DFT results

| formula | case | theory | remark | result |
|---|---|---|---|---|
| clean copper (111) surface | reaction Ru(acac)2(CO)2 → Ru(acac)(CO)2* + acac* (Ru(acac)2(CO)2 = bis(acetylacetonato)dicarbonylruthenium), cell footprint 1.48 nm² | rev-vdW-DF2//r2SCAN+rVV10 | r2SCAN+rVV10 missed its lab check on barriers; a higher saddle may lie on the way; the adsorbed molecule has a nearly broken bond | activation barrier relative to the adsorbed state 0.23 eV |
| clean ruthenium (0001) surface | H2 adsorbed on a full inhibitor layer of 1-hexyne (bound by BuCCH → C6H9* + ½ H2; 6.3 per nm²), cell footprint 1.57 nm² | transition-state theory on r2SCAN+rVV10 | this method missed its lab check on layers' densities and losses | log10 of the prefactor of molecular desorption in s⁻¹ at 250 °C 11.6; lg(k_des/s⁻¹), molecular desorption, T = 150 °C 12.2; lg(k_des/s⁻¹), molecular desorption, T = 250 °C 12.1; lg(k_des/s⁻¹), molecular desorption, T = 350 °C 12.0; lg(k_des/s⁻¹), molecular desorption, T = 450 °C 11.9 |
| methylated amorphous SiO2 model of SiOCH (2.8 × 10¹⁴ Si-CH3/cm², 1.4 × 10¹⁴ OH/cm²) following chemisorption by O-H* + WCl5 → O-WCl4* + HCl | H2 adsorbed, cell footprint 1.45 nm² | r2SCAN+rVV10 | not checked against measurements; one patch of a glass that a learned potential made; the reference surface relaxed to a lower form; the slab may have a lower form | energy change on adsorption of the intact molecule (negative if bound) -0.03 eV |
| clean (100)-oriented TiN surface | reaction MoCl5 → MoCl5* (between the inhibitors) at a full inhibitor layer of 1,2-ethanedithiol (bound by ethanedithiol → C2H5S2* + ½ H2; 3.4 per nm²), at a gas pressure of 10 Pa, in a 1.78 nm² simulation cell | transition-state theory on rev-vdW-DF2//r2SCAN+rVV10 | not checked against measurements; from a constrained structure, not a true saddle; its electronic state is in doubt; other bonds change too; the adsorbed precursor is ionized, so this holds only at about one per cell; the inhibitors move aside, over an unknown barrier; the product can fall back, so it assumes a further step that takes 1 s; the reference layer relaxed to a lower form; the top may be a constrained point on the way into the layer; with estimated vibrations | log10 of the net turnover frequency in s⁻¹ at 250 °C, neglecting competing reactions 4.1; log10 of the net turnover frequency in s⁻¹ at 400 °C, neglecting competing reactions 0.9; log10 of the net turnover frequency in s⁻¹ at 550 °C, neglecting competing reactions -2.0 |
| clean tungsten (110) surface | HfI4 adsorbed on a full inhibitor layer of aniline (bound by aniline → C6H6N* + ½ H2; 2.7 per nm²), cell footprint 1.48 nm² | rev-vdW-DF2//r2SCAN+rVV10 | not checked against measurements | energy change on adsorption of the intact molecule (negative if bound) -0.75 eV |
| clean amorphous HfO2 | bis(ethylcyclopentadienyl)ruthenium adsorbed, cell footprint 1.19 nm² | transition-state theory on r2SCAN+rVV10 | crowded by its periodic images; one patch of a glass that a learned potential made | Arrhenius E_des for intact molecular desorption at 250 °C 1.40 eV; log10 of the prefactor of molecular desorption in s⁻¹ at 250 °C 17.6; lg(k_des/s⁻¹), molecular desorption, T = 150 °C 0.8; lg(k_des/s⁻¹), molecular desorption, T = 250 °C 4.0; lg(k_des/s⁻¹), molecular desorption, T = 350 °C 6.2; lg(k_des/s⁻¹), molecular desorption, T = 450 °C 7.7 |
| amorphous Si3N4 with 4.3 F and 4.3 NH per nm² | reaction N-H* + Hf(NEtMe)4 → N-Hf(NEtMe)3* + HNEtMe (Hf(NEtMe)4 = tetrakis(ethylmethylamido)hafnium), 1.16 nm² cell, gas at 10 Pa | transition-state theory on HSE06-D3(BJ)//r2SCAN+rVV10 | r2SCAN+rVV10 missed its lab check on sticking probabilities; crowded by its periodic images; its edge-sharing tetrahedra may be unusually reactive; one patch of a glass that a learned potential made; the slab has a lower form; with estimated vibrations | activation energy of the reaction from the adsorbed state, from the local Arrhenius slope at 250 °C 0.59 eV; log10(k/s⁻¹) from the adsorbed state at 250 °C 7.8; log10 of the rate constant of the reverse reaction in s⁻¹ at 250 °C 3.8; log10 of the probability of reaction per gas-surface collision at 250 °C -1.2 |
| clean iridium (111) surface | reaction HfCp(NMe2)3 → C11H22HfN3* + H* (by C-H scission; HfCp(NMe2)3 = (cyclopentadienyl)tris(dimethylamido)hafnium), at a gas pressure of 10 Pa, in a 1.02 nm² simulation cell | transition-state theory on rev-vdW-DF2//r2SCAN+rVV10 | this method missed its lab check on sticking probabilities; assumes that the H is carried off; crowded by its periodic images; the adsorbed molecule has a nearly broken bond | log10 of the net turnover frequency in s⁻¹ at 150 °C, neglecting competing reactions 3.0; log10 of the net turnover frequency in s⁻¹ at 250 °C, neglecting competing reactions 4.0; log10 of the net turnover frequency in s⁻¹ at 350 °C, neglecting competing reactions 4.0; log10 of the net turnover frequency in s⁻¹ at 450 °C, neglecting competing reactions 4.0 |